Task: estimate the rev-vdW-DF2 result for CH$_3$CH(CH$_3$)NH adspecies on the Si termination of CoSi$_2$(111).
Answer: shortest bond from adsorbate N to surface Si 1.80 Å, shortest bond from adsorbate N to surface Co 2.08 Å, longest C-C bond length within the adsorbate 1.53 Å and C-N bond length within the adsorbate 1.49 Å